## Sn5Ge4Si3 (space group Cm)
N12 results
energy of formation: 0.16 eV per atom

## Al₂InGaPSb₃ (space group Amm2)
GGA-PBEsol results
energy of formation: -0.10 eV per atom